Calculated properties

[DFT (PBEsol)] MoRhNi in P63/mmc, No. 194, in the unit cell of TaRhNi: minimum optical phonon frequency ω_min at the Γ point (imaginary modes negative) = -71.24 cm⁻¹
[rVV10] In2Ga2S3Se in R3m, No. 160: minimum optical phonon frequency ω_min at the Γ point (imaginary modes negative) = 20.38 cm⁻¹
[r2SCAN meta-GGA] SrCaO2 in I41/amd, No. 141, ε_[110] = +3%, uniaxial: minimum optical phonon frequency ω_min at the Γ point (imaginary modes negative) = 135.3 cm⁻¹, orientationally averaged electronic relative permittivity ε_r,∞ = 3.521, zero-frequency electronic refractive index (directional average) = 1.877
[DFT (PBEsol)] InGa3Al4As8 in R3m, No. 160: minimum optical phonon frequency ω_min at the Γ point (imaginary modes negative) = 29.33 cm⁻¹
[PET-OMat-S (machine-learned potential)] InVO2 in R-3m, No. 166: minimum optical phonon frequency ω_min at the Γ point (imaginary modes negative) = 41.07 cm⁻¹
[r2SCAN meta-GGA] CrMoPt8 in P4/m, No. 83: minimum optical phonon frequency ω_min at the Γ point (imaginary modes negative) = 80.92 cm⁻¹
[PET-MAD-S 1.6 (machine-learned potential)] Cs3RbAu2AsP in Pm, No. 6: minimum optical phonon frequency ω_min at the Γ point (imaginary modes negative) = 34.49 cm⁻¹
[DFT-LDA] CsYBiH in P3m1, No. 156: minimum optical phonon frequency ω_min at the Γ point (imaginary modes negative) = 48.65 cm⁻¹
[rVV10] PdS2Cl6 in P-1, at 4 GPa: minimum optical phonon frequency ω_min at the Γ point (imaginary modes negative) = 67.70 cm⁻¹
[DFT (PBEsol)] Cs2Li4Br5Cl in I-42m, No. 121, pressure: 1.5 GPa: minimum optical phonon frequency ω_min at the Γ point (imaginary modes negative) = 55.04 cm⁻¹
[PET-OMat-S+D3(BJ) (machine-learned potential)] Rb4Na2AsP in P-6m2, on the lattice of K4Na2AsP: minimum optical phonon frequency ω_min at the Γ point (imaginary modes negative) = 54.06 cm⁻¹
[rVV10] ZrS2 in R-3m, No. 166: minimum optical phonon frequency ω_min at the Γ point (imaginary modes negative) = 19.98 cm⁻¹
[DFT (PBEsol)] CdHg3STe3 in R3m: minimum optical phonon frequency ω_min at the Γ point (imaginary modes negative) = 13.74 cm⁻¹
[PET-OMat-S (machine-learned potential)] Sc2Se3 in Immm, +1% uniaxial strain along [010]: minimum optical phonon frequency ω_min at the Γ point (imaginary modes negative) = 58.59 cm⁻¹
[PET-OMat-S (machine-learned potential)] ErPtP in F-43m, No. 216: minimum optical phonon frequency ω_min at the Γ point (imaginary modes negative) = 121.6 cm⁻¹
[PET-MAD-S 1.6 (machine-learned potential)] Y2ZnSi2 in Immm, No. 71: minimum optical phonon frequency ω_min at the Γ point (imaginary modes negative) = 100.5 cm⁻¹
[rigid-ion Morse (force field)] Ni2SiO4 in Fd-3m, No. 227, under biaxial strain of -1.5% in the (111) plane: minimum optical phonon frequency ω_min at the Γ point (imaginary modes negative) = 167.8 cm⁻¹
[r2SCAN meta-GGA] HgZn3S4 in P-43m: minimum optical phonon frequency ω_min at the Γ point (imaginary modes negative) = 48.47 cm⁻¹, orientationally averaged electronic relative permittivity ε_r,∞ = 6.127, zero-frequency electronic refractive index (directional average) = 2.475, birefringence Δn (n_e − n_o) = 0.000
[PET-OMAD-S (machine-learned potential)] Ca2Rh2Zn in Immm, No. 71: minimum optical phonon frequency ω_min at the Γ point (imaginary modes negative) = 89.27 cm⁻¹
[DFT (PBEsol)] Na2CuAg3Cl6 in C2, No. 5: minimum optical phonon frequency ω_min at the Γ point (imaginary modes negative) = 22.92 cm⁻¹
[MACE-MPA-0 (machine-learned potential)] Mg3GeO in Pm-3m: minimum optical phonon frequency ω_min at the Γ point (imaginary modes negative) = 128.6 cm⁻¹
[DFT-LDA] Sr2CdO3 in I4/mmm, No. 139: minimum optical phonon frequency ω_min at the Γ point (imaginary modes negative) = 82.08 cm⁻¹
[r2SCAN meta-GGA] Sr2ScO3Cl in P4/nmm, No. 129, ε_[110] = -3%, uniaxial: minimum optical phonon frequency ω_min at the Γ point (imaginary modes negative) = 53.11 cm⁻¹, orientationally averaged electronic relative permittivity ε_r,∞ = 3.581, zero-frequency electronic refractive index (directional average) = 1.892
[DFT (PBEsol)] ZnAsP in I212121, No. 24: minimum optical phonon frequency ω_min at the Γ point (imaginary modes negative) = 79.66 cm⁻¹